First-principles data

formula	symmetry	system	functional	remark	result
reaction Ni(Cp)* → Ni(cyclo[CCHCHCHCH])* + H* on Al/Ni-terminated NiAl(110) precovered with 3.2 I per nm²	-	lateral cell area: 0.94 nm²	r2SCAN+rVV10//rev-vdW-DF2	this method puts whole depositions too far uphill	reaction energy (each species adsorbed separately) 0.90 eV
amorphous SiO2 surface at a coverage of 4.1 OH per nm²	-	O atom (in a molecule with no bond to the surface; bonded to C and Si; accepting an H bond from O) of intact adsorbed (3-aminopropyl)triethoxysilane, adsorbed at an areal density of 0.69/nm²	HSE06 ΔSCF on r2SCAN+rVV10 geometries	not checked against measurements; one small patch, and a learned potential made the glass; the surface is metastable, as it has a lower form	core-level O 1s binding-energy shift (relative to O bonded to C and Si in gaseous APTES) 0.96 eV
free-standing (112) slab of tetragonal (P42/nmc) HfO2 with 8 cation layers	-	bare slab, Miller indices for a 3.6 × 3.6 × 5.2 Å cell	one-shot HSE06 on r2SCAN+rVV10 orbitals and geometries	not checked against measurements	energy of the crystal that it was cut from relative to the bulk monoclinic (P21/c) phase 155.5 meV per cation
T-phase (P4mm) KNbO3 (001) layer between two grounded Al (001) contacts	-	16 cation planes thick, ending in NbO2 below and KO above, fcc Al strained to fit the film, abrupt single-domain model, polarized toward the top interface	RPBE on r2SCAN+rVV10 geometries	the same calculation in HSE06 missed its lab check; an electrode reconstructed; sensitive to the k-mesh; carriers spilled into the film in r2SCAN+rVV10, so barriers and fields reflect a pinned band edge, not the interface	electron barrier (interface that the polarization points away from) -0.43 eV; electron barrier (interface that the polarization points toward) -0.35 eV; hole barrier (interface that the polarization points away from) 2.07 eV; hole barrier (interface that the polarization points toward) 1.99 eV
H/Si(100)-(2×1) at one H per dimer atom	-	reaction Si-H* + Ge2H6 → Si-GeH2(GeH3)* + H2, slab cell with a surface area of 1.18 nm²	ωB97M-V//r2SCAN+rVV10 with a CCSD(T) cluster correction	r2SCAN+rVV10 missed its lab check on barriers	transition-state energy (relative to the separated reactants) 2.37 eV
adsorbed Cl atom on Co/Si-terminated CoSi(100) in the presence of preadsorbed Si (16.6 atoms nm⁻²)	-	lateral cell area: 1.56 nm²	rev-vdW-DF2	this method missed its lab check on clean surfaces; the surface itself rearranges; the layer rearranges into a lower form than its reference	adsorption energy (negative if bound) -4.37 eV
BMe3 adsorbed on bare anatase TiO2(101)	-	undissociated, 0.86 molecules/nm²	HSE06-D3//r2SCAN+rVV10	not checked against measurements	adsorption energy (negative if bound) -0.68 eV
rutile TiO2 with 2 Al_Ti and 1 V_O per 8-f.u. cell	-	lowest arrangement found, (110) film strained 50% of the way to the lattice of IrO2, space group Cm, the ideal rutile cell's axes a ≤ b, single domain at 0 K and fixed strain	PBEsol	the same calculation in r2SCAN+rVV10 missed its lab check; the cell is polar, so this may be a frozen ferroelectric's response; undoped rutile TiO2 comes out much too soft	mean static permittivity 49.4; static permittivity normal to the film 31.0; static permittivity along a 32.3; static permittivity along b 32.3; static permittivity along c 83.6
breithauptite (NiSb)	-	-	r2SCAN + Boltzmann transport	this method missed its lab check	electron mean free path at 295 K, as ρλ over the phonon-limited resistivity (along a) 13.0 nm; electron mean free path at 295 K, as ρλ over the phonon-limited resistivity (along c) 10.6 nm; current-weighted electron mean free path at 295 K (along a) 13.4 nm; current-weighted electron mean free path at 295 K (along c) 12.5 nm
the reaction H2O* + Cl* → HCl* + OH* on Ru/Si-terminated CsCl-type RuSi(110)	-	-	r2SCAN+rVV10//rev-vdW-DF2	not checked against measurements	reaction energy (each species adsorbed separately) 0.62 eV
one lead atom on an unsupported, defect-free monolayer of 1T-PtSe2	-	adatom at its binding site	r2SCAN+rVV10	this method missed its lab check	distance from the sheet's mid-plane 3.33 Å
Ru(0001) with a terrace Cl coverage of 6.0 nm⁻²	-	etch step *RuO2 + *Cl → RuO2Cl(g) (the Ru is an adatom, and takes Cl from the terrace), A = 1.01 nm² per surface cell	r2SCAN+rVV10	not checked against measurements	reaction energy (to the adsorbed products, before desorption) 0.43 eV; reaction energy (to the adsorbed product in its lowest form found) -0.10 eV
amorphous Ga-Zn oxide (Ga:Zn = 1:1)	-	Ga atom (neighbours O at 1.82, 1.83 and 1.92 Å; nearest metal Ga at 3.11 Å; 1.88 Å from the defect) with the most spin in its sphere at an O vacancy (charge +1; the missing O was bonded to 2 Ga and 1 Zn; nearest metals Ga at 1.9 Å, Ga at 1.9 Å, Ga at 3.5 Å, Ga at 3.6 Å and Zn at 3.6 Å)	r2SCAN	a learned potential made the glass; the structure isn't a minimum in HSE06; this form is never the stable one in HSE06	net s spin on the atom (in its PAW sphere) 0.080 electrons; net p spin on the atom (in its PAW sphere) 0.097 electrons; net d spin on the atom (in its PAW sphere) 0.008 electrons
a-InGaZnO4	-	O atom (neighbours Ga at 1.83 Å (which has 4 O), Zn at 1.93 Å (4 O), Zn at 1.98 Å (5 O); 3.64 Å from the defect) at an O vacancy holding one H (charge -1; as H on metal; the missing O was bonded to 1 In, 1 Ga and 1 Zn; nearest metals Ga at 1.4 Å, In at 1.7 Å, Zn at 2.2 Å, Zn at 3.3 Å and In at 3.5 Å)	LAK on r2SCAN geometries	such values missed their lab check; a learned potential made the glass; metals trap two of the electrons, and in HSE06 such forms are almost never as stable as charge +1	quadrupole coupling C_Q of ¹⁷O 4.25 MHz; field-gradient asymmetry η 0.36
surface reaction SiBr2CH3(a) → SiBrCH3(a) + Br(a) on the Si termination of TiSi(210) (unit cell axes b < c < a)	-	-	rev-vdW-DF2	this method missed its lab check	activation barrier from the adsorbed reactant 0.08 eV
amorphous InGaZnO_x (In/Ga/Zn molar ratio 4/2/3)	-	O atom (bonded to 3 In and 1 Zn at 1.97 to 2.20 Å), quenched, defect-free, sample ID 1	LAK on r2SCAN geometries	such values missed their lab check; a learned potential made the glass	quadrupole coupling C_Q of ¹⁷O -1.57 MHz
aqueous conversion of [TiCl(OH)3(H2O)2] (distorted octahedral, singlet) to [TiCl(OH)3] (tetrahedral, singlet)	-	balanced with H2O(l)	r2SCAN-D4/SMD//B3LYP-D4 with no outer waters	not checked against measurements	standard Gibbs energy change at 25 °C 2.7 kJ/mol
Nb substituting for Hf in a stack of monoclinic HfO2(010) sandwiched between Mo(110) electrodes with 5.6 extra O atoms/nm²	-	site in the monoclinic-phase HfO2 film with 7 O bonds, 3.2 Å from the electrode's outermost plane at interface 1, 9.4×10¹³ cm⁻²	r2SCAN	one site in one model; not checked against measurements	formation energy at the electrode's Fermi level (against bcc Nb and hcp Hf) 2.88 eV
ZrBr	R-3m	r2SCAN-optimized geometry	HSE06	without dispersion, so weakly bound layers or chains may lie too far apart; its Fermi surface is small, so slight doping could change this greatly; it has a gap, or nearly one, in some functional, so may be no metal	product ρλ of resistivity and mean free path (constant mean free path, along a) 301 ×10⁻¹⁶ Ω m²; product ρλ of resistivity and mean free path (constant mean free path, along c) 19200 ×10⁻¹⁶ Ω m²; product ρλ of resistivity and mean free path (constant mean free path, from the conductivity's mean over directions) 448 ×10⁻¹⁶ Ω m²
amorphous InGaZnO_x (In/Ga/Zn molar ratio 1/3/6)	-	O atom (bonded to 1 Ga and 2 Zn; to 1 Ga and 3 Zn without the defect; 1.42 Å from the defect) at an O vacancy (charge +2; the missing O was bonded to 1 Ga and 3 Zn; nearest metals Ga at 2.1 Å, Zn at 2.4 Å, Zn at 2.4 Å, Zn at 2.6 Å and Zn at 2.9 Å)	LAK on r2SCAN geometries	such values missed their lab check; a learned potential made the glass; includes a lasting rearrangement of the glass	quadrupole coupling C_Q of ¹⁷O 4.17 MHz
HfZrO4	Cmmm	In on Zr's site	DD-RSH-CAM	a lower state may be missing; a further charge may be stable; this method missed its lab check	lowest stable charge -1 e
gas-phase dissociative electron attachment e⁻ + Ga(O)Me → GaMe + O⁻	-	-	B2GP-PLYP-D3(BJ)//ωB97X-D3(BJ)	not checked against measurements	thermochemical threshold energy at 0 K 3.10 eV
interstitially incorporated O2 molecule in amorphous indium-zinc oxide (In:Zn molar ratio of 5:1)	-	at a site beside a void where it rests at charge 0 as a triplet O2 molecule, with O bonded to In at 2.64 Å, and O bonded to In at 2.47 Å	r2SCAN	a learned potential made the glass; not checked against measurements, and a related check on crystals missed; one site in one model; includes a lasting rearrangement of the glass	transition level below conduction band (0/-2) 0.10 eV; transition level below conduction band (-1/-2) -0.10 eV
gas-phase dissociative electron attachment e⁻ + SiF2(SMe) → SiF2⁻ + SMe	-	-	PBE0-D3(BJ)//ωB97X-D3(BJ)	not checked against measurements	thermochemical threshold energy at 0 K 1.35 eV